Calculated properties

GGA-PBE run on ZnO (space group P6_3mc) finished: computed VBM–CBM gap = 0.66 eV; vs measured: ZnO (phase not stated): band gap 3.44 eV (direct, extrapolated to 0 K)
GGA-PBE run on ordered Sn0.5Ge0.5OS (space group Cmmm) (remark: doubtful) finished: DOS within ~0.2 eV of E_F = 0.129 states/eV per atom